Q: What does PET-MAD-S 1.6 (machine-learned potential) give for Hf4TaNb2C7 in Cm?
A: The formation enthalpy is -1.0 eV/atom.

Task: estimate the r²SCAN result for KMgSbBr4Cl2 in C2.
Answer: formation enthalpy -1.5 eV/atom

Q: What does r²SCAN give for Mg2Sb3As in Cm?
A: The formation enthalpy is -0.2 eV/atom.

Q: What does r²SCAN give for Ba3ZnInGe2 in C2/c?
A: The formation enthalpy is -0.6 eV/atom.

Q: What does AM05 give for Ba3SrBi2S in Immm?
A: The formation enthalpy is -1.3 eV/atom.

Q: What does PET-OMat-S (machine-learned potential) give for Co4Pd in P-3m1?
A: The formation enthalpy is 0.1 eV/atom.

Task: estimate the HSE result for rosiaite (PbSb2O6).
Answer: formation enthalpy -1.5 eV/atom

Q: What does GGA-PBEsol give for In2Ir2O7 in Fd-3m?
A: The formation enthalpy is -1.2 eV/atom.

Q: What does SevenNet-0 (machine-learned potential) give for Ca4MgTeS4 in Immm?
A: The formation enthalpy is -1.8 eV/atom.

Task: estimate the SevenNet-l3i5 (machine-learned potential) result for Fe5Co7 in P3m1.
Answer: formation enthalpy 0.0 eV/atom

Task: estimate the GGA-PBEsol result for Zn5In2Te6Se2 in Cm.
Answer: formation enthalpy -0.4 eV/atom

Q: What does r²SCAN give for TaNi3 in R-3m?
A: The formation enthalpy is -0.3 eV/atom.

Task: estimate the r²SCAN result for Hg3Te2S in C2 (remark: doubtful: it includes the strain energy of another functional's geometry).
Answer: formation enthalpy -0.1 eV/atom

Task: estimate the GGA-PBEsol result for Sc5Al3N8 in P4mm.
Answer: formation enthalpy -1.7 eV/atom

Q: What does GGA-PBEsol give for YbNi2Sn in Pm-3m?
A: The formation enthalpy is -0.3 eV/atom.

Q: What does HSE06+D3(BJ) give for NbVS4 in C2/m (remark: doubtful: it includes the strain energy of another functional's geometry)?
A: The formation enthalpy is -1.2 eV/atom.

Q: What does r²SCAN give for VCo3Ni3 in P63/m (remark: doubtful)?
A: The formation enthalpy is -0.1 eV/atom.

Q: What does PET-OMat-S (machine-learned potential) give for Sc5As3Se3 in Pmm2?
A: The formation enthalpy is -1.1 eV/atom.

Q: What does GGA-PBEsol give for CrRu2 in Pnma?
A: The formation enthalpy is 0.1 eV/atom.

Task: estimate the r2SCAN+SOC result for Pd4As in P-421c (remark: doubtful: it includes the strain energy of another functional's geometry).
Answer: formation enthalpy -0.3 eV/atom

Task: estimate the GGA-PBEsol result for BaZnIn3 in I4mm.
Answer: formation enthalpy -0.4 eV/atom

Task: estimate the PET-MAD-S 1.6 (machine-learned potential) result for CsRbAs3 in Fmmm.
Answer: formation enthalpy -0.6 eV/atom

Q: What does GGA-PBEsol give for MnFeAu4Pd3 in Cm?
A: The formation enthalpy is -0.1 eV/atom.

Q: What does rVV10 give for Pd5BiSe2 in I4/mmm?
A: The formation enthalpy is -0.2 eV/atom.